Calculated properties

Calculations on Sn3GeSe8 (space group P-3m1) with r2SCAN+rVV10 yield a cell volume per atom of 25.5 Å3/atom.
With r2SCAN, we obtain for monoclinic CuB3SeS3 (space group C2/m) a net magnetic moment μ of 0.00 μB per atom.